Simulation summary

Formula & Case & Functional & Remark & Energy of the activated complex relative to the reactant in the gas phase [eV] \\
\hline
H$_{2}$O(a) → OH(a) + H(a) on Ru(0001) precovered with 0.6 p-cymene/nm² & 1.59 nm² cell, cymene: p-cymene & optB88-vdW//rev-vdW-DF2 & the same calculation in rev-vdW-DF2 missed its lab check on clean surfaces' barriers; any barrier to entering the layer is left out & 0.10 \\